First-principles data

We ran HSE06@PBE on a neutral In-on-Al antisite in InAlN2 (space group P3m1) (36-atom cell) and found that its computed max. energy gap near EF is 1.987 eV and its computed ε(lowest unoccupied) − ε(highest occupied) is 1.987 eV. In experiments on Al0.5In0.5N (alloy, wurtzite, P63mc), the optical gap is 2.56 eV (film, sputtered on sapphire, degenerate n-type 10^20-10^21 cm-3, Burstein-Moss shifted).
When a neutral Cl vacancy defect (Vac_Cl) (site 3 of 4) in monoclinic HfTiCl8 (space group P2) (30-atom cell, chemical potentials of the pure elements) is calculated with DFT (LDA) (remark: doubtful: it includes the strain energy of another functional's geometry), the defect formation energy is 3.03 eV.
When the (110) surface plane of orthorhombic W2MoSi6 (space group Fmmm) (film thickness 5.9 Å) is calculated with DFT-PBE (remark: doubtful: it includes the strain energy of another functional's geometry), the surface energy γ is 2.53 J/m2.
When orthorhombic SnGeSi4O12 (space group C222) is calculated with DFT-PBE (remark: doubtful: the cell and its end members may not have kept one structure), the excess enthalpy over a mechanical mixture of C222 GeSi2O6 and C222 SnSi2O6 is 4.165 meV/atom.